crystal & space group & functional & result \\
\hline
tetragonal intermetallic Ag$_4$AuGa$_3$ & I4/mmm & r²SCAN & absorptive part of the interband relative permittivity at 3 eV 5.0; absorptive part of the interband relative permittivity at 5 eV 4.8 \\
hexagonal intermetallic RhZn$_5$ & P-62m & r²SCAN & formation energy per atom -0.23 eV atom⁻¹ \\